compound; symmetry; case; theory; remark; result
the gas-phase dissociative ionization e⁻ + AlCl2(hmds) → AlCl(hmds) + Cl⁺ + 2 e⁻; -; hmds: bis(trimethylsilyl)amido; ωB97M-V//ωB97X-D3(BJ); not checked against measurements; thermodynamic threshold energy at 0 K 18.23 eV
clean NiAl(110) surface; -; ordered monolayer of the phosphonic acid C7H9O3P (R-PO(OH)2 → RPO3H* + ½ H2, R = benzyl), 3.46 molecules per nm², 2 per cell; r2SCAN+rVV10 on rev-vdW-DF2 geometries; not checked against measurements; "energy change per molecule on reaction of the gas with the uncoated surface (negative if energy is released) -2.76 eV; work function Φ of the uncoated substrate 4.88 eV"
bilayer of MoSiGeN4 (N-Si-N-Mo-N-Ge-N from the bottom) on MoSi2N4 in AbBcBbA CbBaBbC stacking; -; sites lettered from the bottom, anions in capitals, strained to a common lattice; optB86b-vdW; not checked against measurements; "vacuum-aligned VBM (upper-side vacuum) -5.991 eV; energy of the conduction band bottom with the top-side vacuum level set to zero -4.468 eV"
H-covered 4H-SiC(0001) face (H:Si = 1:1 in the top layer) after 12.2 H per nm² are replaced by Cl; -; 0.98 nm² cell; r2SCAN+rVV10; "a rebuilt layer, which a real surface needn't reach; on the hexagonally stacked one of this polytype's two terraces"; "mean Bader charge before modification of surface Si bonded to 1 Cl of the added atoms 2.87 e; Q_Bader (mean, after modification) of surface Si bonded to 1 added Cl 2.93 e; average backbond length to C before the modification for surface Si bound to 1 of the added Cl (intact backbonds only) 1.879 angstrom; final mean length of surviving Si–C back bonds at surface Si coordinated by 1 added Cl 1.880 angstrom"
the aqueous cleavage of the Si-N bond of SiF3-N(SiH3)2 (a cluster model of silicon nitride) by F⁻; -; 2 further explicit waters, etchant at 1 mol/L, associative path; ωB97M-V/SMD//B3LYP-D4; this method missed its lab check; ΔG of the product complex vs. separated reactants (25 °C) -70.3 kJ mol⁻¹
ScF3(100) at its fivefold site; -; "ligand transfer F* + AlCl(CH3)2 → CH3* + AlFCl(CH3), which hands CH3 to a top Sc atom (originally bonded to 5 F; already with 2 CH3 in place of as many F), 1.62 nm² cell"; r2SCAN+rVV10; "not checked against measurements; other bonds change too; the product has a lower form"; "reaction energy ΔE = E(separated products) − E(separated reactants) 1.38 eV; energy to desorb the gaseous product 1.23 eV"
*Ta(NH2)I3 + *H → *Ta(NH2)I2 + *HI step over N-terminated ε-phase TaN(10-11); -; -; rev-vdW-DF2; this method puts whole depositions too far uphill; reaction energy for separately adsorbed reactants and products 2.01 eV
reaction Si3H8* → SiH3SiH2* + SiH3* on Ru/Si-terminated CsCl-type RuSi(110) precovered with 2.1 tmm per nm²; -; 0.97 nm² cell, tmm: trimethylenemethane; rev-vdW-DF2; "the barrier may be far too high, as the path may not begin at the reactant's lowest pose; the layer rearranges into a higher form than its reference, and a lower one may exist"; "stretched Si–Si distance of the dissociating bond in the transition state 3.62 angstrom; ν‡ (magnitude of the imaginary frequency, fixed slab) 115 1/cm; net Bader charge on the adsorbate in the activated complex 0.02 e; zero-point energy correction to the forward activation energy -0.08 eV"
Si; -; In–Se complex (In_Si–Se_Si), charge 0, spin 1/2, about C3v symmetry, nucleus: In with 3 Si at 2.51 Å and 1 Se at 2.74 Å, part of the defect, 4.12 Å from the atom with the most spin; HSE06; "probably depends on the cell's size; the isotropic part lacks core polarization"; "¹¹⁵In isotropic hyperfine constant 15.7 MHz; axial hyperfine parameter b for indium-115 (with A∥ = a + 2b) 6.19 MHz"
2H-MoS2 (P63/mmc) substitutionally doped with titanium to 7.7×10²⁰ cm⁻³ (4.17% of the molybdenum sites); -; bulk layered crystal, periodic array of neutral dopants, at the undoped r2SCAN+rVV10 lattice, no spin-orbit coupling; r2SCAN on r2SCAN+rVV10 geometries; "not checked against measurements; its carriers just fill a band of the ordered array, and might be free in a random alloy"; "ΔE_VBM (doped minus undoped, host cores aligned) 0.140 eV; Bloch character retained by the valence band edge 89 %; Ti character at the top of the valence band 4.0 %; shift of the conduction band minimum on doping, referenced to the host atomic cores 0.053 eV; spectral weight retained by the conduction band edge 95 %; fraction of the conduction band edge state on titanium 0.4 %"
the gas-phase oxidative addition Ru(cymene) + HF → RuH(cymene)F; -; cymene: p-cymene; transition-state theory with Eckart tunneling on ωB97M-V//ωB97X-D3(BJ) (ωB97X-V for some structures); "this method missed its lab check on rates; needs a change of spin, so may be far slower; may be far slower at low pressure"; "log_10 P_rxn per collision (triplet PES, T = 100 °C, high-pressure limit) -7.2; log_10 P_rxn per collision (triplet PES, T = 200 °C, high-pressure limit) -6.4; log_10 P_rxn per collision (triplet PES, T = 300 °C, high-pressure limit) -5.9; log_10 P_rxn per collision (triplet PES, T = 400 °C, high-pressure limit) -5.5"
amorphous In-Ga-Zn-O (In:Ga:Zn = 5:1:3); -; "O atom (neighbours In at 2.06 Å (which has 4 O), In at 2.21 Å (6 O), In at 2.24 Å (5 O), In at 2.25 Å (6 O); 2.52 Å from the defect) at an O vacancy (charge +2; the missing O was bonded to 3 In and 1 Zn; nearest metals Zn at 2.2 Å, In at 2.4 Å, In at 2.5 Å, In at 2.6 Å and In at 3.0 Å)"; LAK with a full core hole on r2SCAN geometries; "such values missed their lab check; a learned potential made the glass"; "chemical shift of the O K absorption edge onset vs. the same atom with the defect absent -0.13 eV; ΔE_centroid (O K-edge XAS, relative to the same atom without the defect) 0.17 eV"
clean RuAl(110) surface; -; ordered monolayer of the carboxylic acid C13H23F3O2 (R-COOH → RCOO* + ½ H2, R = 12,12,12-trifluorododecyl), 3.99 molecules per nm², 1 per cell; rev-vdW-DF2; "this kind of calculation missed its lab check; r2SCAN+rVV10's magnetism here may be an artefact"; adlayer thickness from the outermost atom of the uncoated surface to that of the adsorbates, disregarding hydrogen 15.6 angstrom
amorphous SiO2 with 4.1 OH per nm²; -; "band of the O-H stretch of weakly hydrogen-bonded OH bonded to Si (one mode per cell) at the reacting site after the step O-H* + O-Ru(EtCp)* → (O)2Ru* + EtCpH (earlier: Ru(EtCp)(dmpd) binds at O-H and loses dmpd as Hdmpd; dmpd = 2,4-dimethylpentadienyl), 1.5 nm² cell"; PBEsol; "one small patch, and a learned potential made the glass; the product may have lower forms"; bond length averaged over the stretching bonds 0.976 angstrom
Co(N,N,N',N'-tetramethylethylenediamine)Cl2* + SiCl3* → Co(N,N,N',N'-tetramethylethylenediamine)Cl* + SiCl4* on Co/Si-terminated CoSi2(110); -; tmeda: tetramethylethylenediamine; harmonic transition-state theory on RPBE//rev-vdW-DF2; "only an estimate, as no saddle converged; further bonds break past the saddle"; base-10 logarithm of the per-site reverse rate constant in s⁻¹ at 300 °C and unit coverages 8.9
acidic In–O hydrolysis (cluster: In(OH)F(H2O)-OIn(OH)2(H2O), model for: In2O3, etchant: aq. H3O⁺); -; 3 further explicit waters, etchant at 1 mol/L, hydrolysis; ωB97M-V/C-PCM//B3LYP-D4; "this method missed its lab check; the change with temperature is unreliable; the metal has fewer neighbors than in many solids, so may react far more easily than its film; the metal may hold too few waters; ωB97M-V's barriers on metals are below measured ones; forms with a further bridge, which can be much lower, were left out"; "common logarithm of the transition-state theory (TST) rate per bond per second in 1 molar etchant at 80 °C 6.2; common logarithm of the transition-state theory (TST) rate per bond per second in 1 molar etchant at 160 °C 7.3"
H2* dissociation to 2 H* on tetragonal-phase WSi2(112) (Si-terminated, 12.1 O/nm² precoverage); -; 1.24 nm² cell; harmonic transition-state theory on RPBE//rev-vdW-DF2; "the barrier may be too high, as the path starts above the reactants' lowest state; the surface itself rearranges; the layer rearranges into a higher form than its reference, and a lower one may exist; may include a further rebuilding of the surface"; log10(reaction probability per collision from the gas) at 300 °C, site blocking by the layer ignored -11.7
β-Si3N4(0001) slab terminated by 6.0 NH2 and 6.0 NH per square nanometer of surface; -; "N atom (in C6H18HfN3; bonded to 2 C and Hf; accepting an H bond from N; one of 3 alike) of the adsorbed product of the step N-H* + HfCp(NMe2)3 → N-Hf(NMe2)3* + CpH, coverage 0.67 per nm²"; HSE06 ΔSCF on r2SCAN+rVV10 geometries; "not checked against measurements; the product may have lower forms"; N 1s CLS referenced to N bonded to 2 C and Hf in free CpHf(NMe2)3, average of 3 like atoms -1.50 eV
cubic SrO(210) surface; #225; 16.2 Å slab, relaxed in the 1×1 cell, cut between atomic planes 1.15 Å apart, with Sr and O outermost on both sides, for the Sr atom 1.18 Å below the outermost atom; r²SCAN; may depend on the slab's thickness; "vertical shift from the bulk lattice site (positive towards the vacuum) -0.10 angstrom; in-plane shift Δr_∥ from the bulk lattice site 0.03 angstrom; Bader effective charge Q 1.51 e; closest Sr-O contact 2.36 angstrom"
gaseous Al(NEt2)3; -; name: tris(diethylamido)aluminium; binary-encounter-Bethe (BEB) theory on G0W0 levels//ωB97X-D3(BJ); not checked against measurements; "total ionisation cross section σ_ion for 50 eV electrons 44.8 Å²; total ionisation cross section σ_ion for 70 eV electrons 47.1 Å²; total ionisation cross section σ_ion for 100 eV electrons 45.5 Å²; total ionisation cross section σ_ion for 200 eV electrons 35.7 Å²; total ionisation cross section σ_ion for 500 eV electrons 20.7 Å²; total ionisation cross section σ_ion for 1000 eV electrons 12.5 Å²"
H-covered Ge(111); -; "reaction GaCl3(g) + H* → GaCl2* + HCl(g) (exchange with a surface group; the two bonds swap partners) at a surface Ge atom, 1.25 nm² cell"; r2SCAN+rVV10; not checked against measurements; "activation barrier from the adsorbed state 1.17 eV; energy of the transition state above the separated reactants 0.50 eV; E_b,rev referenced to the adsorbed products 0.82 eV"
a single Rh adatom on Au(111); -; -; r2SCAN+rVV10; functionals disagree on its spin; "adatom–Au bond length (shortest) at the most stable site 2.59 angstrom; vertical distance above the outermost atom of the clean surface, at the minimum-energy site 1.84 angstrom; Bader charge in the most favourable adsorption site 0.20 e; absolute value of the Hirshfeld-projected spin moment on the adatom, most stable site 1.23 μB; hcp-hollow energy minus fcc-hollow energy 0.089 eV"
Al-on-Ga substitution close to the Al2O3/GaN(0001) heterointerface; -; 3.5 Å into the GaN from interface 1, the Ga face, (0001), of GaN against Al2O3, at a site bonded to 4 N, Fermi level at the VBM of GaN, against fcc Al and α-Ga; r²SCAN; "one site in one model; not checked against measurements"; E_f (q = 0) -1.89 eV
amorphous ternary oxide containing indium and zinc in a mole ratio of 5 to 1; -; "O atom (of a hydroxyl; neighbours Zn at 1.96 Å (which has 4 O), In at 2.21 Å (6 O), In at 2.39 Å (6 O); H at 1.009 Å; 1.01 Å from the defect) at interstitial H (charge +1; as a hydroxyl; nearest metals Zn at 2.4 Å, In at 2.6 Å, In at 2.7 Å, In at 2.8 Å and Zn at 2.8 Å), 1 eV broadening, energy scale calibrated to ZnO's measured peak"; LAK with a full core hole on r2SCAN geometries; "not checked against measurements; a learned potential made the glass"; cross-section at the top of the only O K-edge NEXAFS peak 1.39 Mb